First-principles data

Calculations on the etch step (*Ge)2GeCl2 + HCl(g) → (*Ge)GeCl3 + *GeH (HCl breaking the Ge-Ge back bond; once the site has reacted with 1 HCl) on (100) surface of Si₀.₅Ge₀.₅ in the 2×1 reconstruction with one Cl at each end of every dimer (target Ge starting with two Ge–Cl bonds (2.17, 2.18 Å) and two Ge–Ge bonds (2.45, 2.46 Å), 2.46 Å bond severed, in-plane cell area 1.22 nm²) with HSE06-D3(BJ)//r2SCAN+rVV10 (remark: includes the strain of a crowded layer; its k-points omit Γ, so the gap may be too wide; one random arrangement of the alloy) yield a calculated band gap of the thin slab before the reaction step, including surface states of 1.93 eV, an E_HOMO (slab, before reaction, vs. vacuum) of -6.62 eV, a lowest unoccupied orbital energy of the initial slab on the absolute vacuum scale of -4.69 eV, a calculated HOMO–LUMO gap of the thin slab at the transition state, including surface states of 0.99 eV and a calculated thin-slab energy gap with the products still on the surface, taking surface states into account of 2.07 eV. With r2SCAN+rVV10, we obtain for the etch step (*N)2(*NH)GaBr → the surface without it + GaBr(g) (GaBr leaving; once the site has reacted with 1 HBr) on clean (101̄0) facet of GaN (lateral cell size: 0.99 nm²) a calculated band gap of the thin slab before the reaction step, including surface states of 1.99 eV and a calculated electronic gap of the thin product slab (surface states included, no gas-phase products present) of 0.50 eV.